Calculated properties

Calculations on the first intermediate (INT1) of the TaO(OH)2-OTaO(OH)2 + HF2⁻ reaction in water (Ta–O bond cleavage, cluster model of Ta2O5) (2 further explicit waters, etchant at 1 mol/L, a path on which the metal first binds the new group; at this point: with the bond whole and a new group other than water on the metal) with B3LYP-D4/C-PCM yield an internuclear distance of the scissile Ta–O bond to the leaving group of 1.911 Å, an internuclear separation R(Ta–F) of the new bond of 1.974 Å and an angle between the newly formed bond and the leaving-group bond of 94 deg. Calculations on the gas-phase conversion of Ta(OH)2I3 to Ta(OH)3I2 via protonolysis by H2O with release of HI with ωB97X-D3(BJ) yield a newly formed Ta–O bond distance in product 1 of 1.88 Å, a Mayer bond order (MBO) of the newly formed Ta–O bond in the first product of 1.24, a Ta Hirshfeld charge (first product) of 0.68 e, a new H–I bond length in the second product of 1.61 Å and a Mayer bond order of the second product's new hydrogen–iodine bond of 0.99.